{"compound": "ordered AlSe0.5S0.5", "space_group": "P6_3mc", "method": "PET-OMAD-S+D3(BJ) (machine-learned potential)", "elastic modulus C44 [GPa]": 12.77, "polycrystalline Poisson's ratio ν (Hill average)": 0.255}
{"compound": "CN2Nb2Ti", "space_group": "P-3m1", "method": "MACE-MPA-0 (machine-learned potential)", "elastic modulus C44 [GPa]": 172.3}
{"compound": "Al4AsGaP4", "space_group": "I-4", "method": "GFN1-xTB (tight binding)", "elastic modulus C44 [GPa]": 47.72, "highest Γ-point phonon frequency of the simulation cell [cm-1]": 400.8, "energy of mixing ΔE_mix (reference states: GaAl4As5 and GaAl4P5, both in space group I-4) [meV per atom]": -19.36, "polycrystalline Poisson's ratio ν (Hill average)": 0.277, "hardness (Vickers, empirical estimate) [GPa]": 5.503, "isotropic aggregate VP [km s⁻¹]": 6.388}
{"compound": "SrGeMoO6", "space_group": "P312", "method": "PET-OMat-S (machine-learned potential)", "elastic modulus C44 [GPa]": 32.44, "polycrystalline Poisson's ratio ν (Hill average)": 0.313, "isotropic aggregate VP [km s⁻¹]": 5.709, "isotropic aggregate VS [km s⁻¹]": 2.976, "θD from elastic constants [K]": 413.0}
{"compound": "Na2Zn2AsSb", "space_group": "P4mm", "method": "SevenNet-0 (machine-learned potential)", "elastic modulus C44 [GPa]": 11.55}
{"compound": "CoFe2Ni", "space_group": "P4/mmm", "method": "MEAM (force field)", "remark": "doubtful: the cell is unstable against strain in DFT", "elastic modulus C44 [GPa]": 127.7}
{"compound": "AlO4ScZn", "space_group": "R3m", "method": "rigid-ion Morse (force field)", "elastic modulus C44 [GPa]": 77.99, "polycrystalline Poisson's ratio ν (Hill average)": 0.340, "isotropic aggregate VP [km s⁻¹]": 8.143, "isotropic aggregate VS [km s⁻¹]": 4.009, "θD from elastic constants [K]": 609.0}
{"compound": "InAlPSb", "space_group": "P3m1", "method": "PET-MAD-S 1.6 (machine-learned potential)", "elastic modulus C44 [GPa]": 22.57}
{"compound": "GaInO3", "space_group": "R3c", "method": "r²SCAN", "elastic modulus C44 [GPa]": 71.11, "polycrystalline Poisson's ratio ν (Hill average)": 0.309, "isotropic aggregate VP [km s⁻¹]": 6.480, "isotropic aggregate VS [km s⁻¹]": 3.407, "θD from elastic constants [K]": 510.2}
{"compound": "ordered InP0.75Sb0.25", "space_group": "I-42m", "method": "GGA-PBEsol", "elastic modulus C44 [GPa]": 37.76, "polycrystalline Poisson's ratio ν (Hill average)": 0.292, "hardness (Vickers, empirical estimate) [GPa]": 4.317, "isotropic aggregate VP [km s⁻¹]": 4.370, "isotropic aggregate VS [km s⁻¹]": 2.369, "θD from elastic constants [K]": 260.9}
{"compound": "CuAu-ordered InGaSb2", "space_group": "P-4m2", "method": "PET-MAD-S 1.6+D3(BJ) (machine-learned potential)", "elastic modulus C44 [GPa]": 31.74, "polycrystalline Poisson's ratio ν (Hill average)": 0.280, "isotropic aggregate VP [km s⁻¹]": 3.708, "isotropic aggregate VS [km s⁻¹]": 2.049, "θD from elastic constants [K]": 215.5}
{"compound": "ordered Hg0.8Zn0.2Te", "space_group": "I-4m2", "method": "MACE-MPA-0+D3(BJ) (machine-learned potential)", "elastic modulus C44 [GPa]": 20.69, "polycrystalline Poisson's ratio ν (Hill average)": 0.351, "isotropic aggregate VP [km s⁻¹]": 2.841, "isotropic aggregate VS [km s⁻¹]": 1.363, "θD from elastic constants [K]": 140.9}
{"compound": "Co2Cu", "space_group": "P-3m1", "method": "MACE-MPA-0 (machine-learned potential)", "elastic modulus C44 [GPa]": 72.54, "polycrystalline Poisson's ratio ν (Hill average)": 0.287, "isotropic aggregate VP [km s⁻¹]": 5.740, "isotropic aggregate VS [km s⁻¹]": 3.134, "θD from elastic constants [K]": 463.8}
{"compound": "PbSe5Sn4", "space_group": "I4/mmm", "method": "GGA-PBE", "elastic modulus C44 [GPa]": 17.07, "polycrystalline Poisson's ratio ν (Hill average)": 0.255, "isotropic aggregate VP [km s⁻¹]": 3.677, "isotropic aggregate VS [km s⁻¹]": 2.108, "θD from elastic constants [K]": 228.9}
{"compound": "CdGeSrTe4", "space_group": "P-42m", "method": "PET-OMat-S+D3(BJ) (machine-learned potential)", "elastic modulus C44 [GPa]": 14.47}
{"compound": "Zn3SeTe2", "space_group": "P3m1", "method": "Stillinger-Weber (force field)", "elastic modulus C44 [GPa]": 25.23, "polycrystalline Poisson's ratio ν (Hill average)": 0.321, "isotropic aggregate VP [km s⁻¹]": 4.398, "isotropic aggregate VS [km s⁻¹]": 2.260, "θD from elastic constants [K]": 252.8}
{"compound": "Ge2Si3Sn", "space_group": "P3m1", "method": "GGA-PBEsol", "remark": "doubtful", "elastic modulus C44 [GPa]": 42.01, "polycrystalline Poisson's ratio ν (Hill average)": 0.252, "hardness (Vickers, empirical estimate) [GPa]": 6.470}
{"compound": "S2Se4Sn3", "space_group": "R3", "method": "PET-OMat-S+D3(BJ) (machine-learned potential)", "elastic modulus C44 [GPa]": 8.50, "polycrystalline Poisson's ratio ν (Hill average)": 0.272}
{"compound": "Co5Pd2", "space_group": "R-3m", "method": "EAM (force field)", "elastic modulus C44 [GPa]": 53.83, "polycrystalline Poisson's ratio ν (Hill average)": 0.348}
{"compound": "O9Pb2SrTi3", "space_group": "P4mm", "method": "MACE-MPA-0 (machine-learned potential)", "elastic modulus C44 [GPa]": 30.32, "polycrystalline Poisson's ratio ν (Hill average)": 0.263}
{"compound": "Au2CdInSn", "space_group": "P-6m2", "method": "SevenNet-l3i5 (machine-learned potential)", "elastic modulus C44 [GPa]": 8.70}
{"compound": "BiSSbTe2", "space_group": "R3m", "method": "MACE-MPA-0+D3(BJ) (machine-learned potential)", "elastic modulus C44 [GPa]": 23.12, "polycrystalline Poisson's ratio ν (Hill average)": 0.268}
{"compound": "Hf3N6W2Zr", "space_group": "R3", "method": "SevenNet-0 (machine-learned potential)", "elastic modulus C44 [GPa]": 84.33, "highest Γ-point phonon frequency of the simulation cell [cm-1]": 597.5, "polycrystalline Poisson's ratio ν (Hill average)": 0.314, "isotropic aggregate VP [km s⁻¹]": 5.365, "isotropic aggregate VS [km s⁻¹]": 2.794, "θD from elastic constants [K]": 415.8}
{"compound": "C2SiW", "space_group": "P6_3mc", "method": "PET-OMat-S (machine-learned potential)", "elastic modulus C44 [GPa]": 67.69}
{"compound": "O3ZnZr", "space_group": "R3c", "method": "rigid-ion Morse (force field)", "elastic modulus C44 [GPa]": 111.4, "polycrystalline Poisson's ratio ν (Hill average)": 0.268, "isotropic aggregate VP [km s⁻¹]": 7.279, "isotropic aggregate VS [km s⁻¹]": 4.097, "θD from elastic constants [K]": 600.6}
{"compound": "Al2SbAs", "space_group": "P-4m2", "method": "PET-OMat-S (machine-learned potential)", "elastic modulus C44 [GPa]": 41.97}
{"compound": "CrSb2Ti", "space_group": "P-3m1", "method": "PET-OMat-S (machine-learned potential)", "elastic modulus C44 [GPa]": 82.63, "polycrystalline Poisson's ratio ν (Hill average)": 0.274, "isotropic aggregate VP [km s⁻¹]": 4.439, "isotropic aggregate VS [km s⁻¹]": 2.477, "θD from elastic constants [K]": 296.3}
{"compound": "Au3Ca3PSb2", "space_group": "P-6", "method": "PET-OMat-S (machine-learned potential)", "elastic modulus C44 [GPa]": 24.93, "highest Γ-point phonon frequency of the simulation cell [cm-1]": 229.9}
{"compound": "BaO9Sr2Ti3", "space_group": "P-3m1", "method": "rigid-ion Morse (force field)", "elastic modulus C44 [GPa]": 80.08, "polycrystalline Poisson's ratio ν (Hill average)": 0.266, "isotropic aggregate VP [km s⁻¹]": 7.332, "isotropic aggregate VS [km s⁻¹]": 4.142, "θD from elastic constants [K]": 593.7}
{"compound": "ordered Mg0.25Hg0.75S", "space_group": "P3m1", "method": "GGA-PBEsol", "elastic modulus C44 [GPa]": 13.46, "highest Γ-point phonon frequency of the simulation cell [cm-1]": 339.3, "polycrystalline Poisson's ratio ν (Hill average)": 0.377, "isotropic aggregate VP [km s⁻¹]": 3.555, "isotropic aggregate VS [km s⁻¹]": 1.582, "θD from elastic constants [K]": 182.6}
{"compound": "ordered InP0.5Sb0.5", "space_group": "R3m", "method": "MACE-MPA-0 (machine-learned potential)", "elastic modulus C44 [GPa]": 15.99}
{"compound": "CuS3Sc3Se2", "space_group": "P-62m", "method": "MACE-MPA-0 (machine-learned potential)", "elastic modulus C44 [GPa]": 5.96, "polycrystalline Poisson's ratio ν (Hill average)": 0.409}